Simulation summary

[DFT (r2SCAN)] Ga3PAsSb (Imm2): crystallographic density Dx = 5.080 g/cm3, mean nearest-neighbour (NN) spacing = 2.463 Å, length of lattice vector a = 4.067 Å, lattice parameter b = 4.069 Å, c-axis length = 17.26 Å, mean Ga-site bond distance (CN = 4) = 2.493 Å
[rSCAN] HfV2Al4 (I4/mmm): density of states within about 0.2 eV of the Fermi energy = 0.453 states/eV per atom